Simulation summary

## Ta6CoAs2 in P-62m
r²SCAN results
DOS(EF): 0.79 per eV per atom

## SrMgIn4 in Immm
r²SCAN results
DOS(EF): 0.36 per eV per atom

## Ti2FeNiPd2Al2 in P-4m2
r²SCAN results
DOS(EF): 0.55 per eV per atom

## ScNbZn6 in P4/mmm
r²SCAN results
DOS(EF): 0.49 per eV per atom

## Zr12AuAl3 in P4/mmm
r²SCAN results
DOS(EF): 0.83 per eV per atom

## CaZrNi2As2 in P63/mmc
r²SCAN results
DOS(EF): 0.36 per eV per atom

## SrAu3Zn2 in Cmcm
r²SCAN results
DOS(EF): 0.30 per eV per atom

## TbAuIn in P-62m
r²SCAN results
DOS(EF): 0.34 per eV per atom

## Ag5Sn3 in Cmcm
r²SCAN results
DOS(EF): 0.37 per eV per atom

## Ag3TeSe2 in P21/m
r2SCAN+rVV10 results
DOS(EF): 0.36 per eV per atom

## Ta4NbMn in P4/mmm
r²SCAN results
DOS(EF): 0.82 per eV per atom

## Ca2ScRh5Si2 in P4/mbm
r²SCAN results
DOS(EF): 0.34 per eV per atom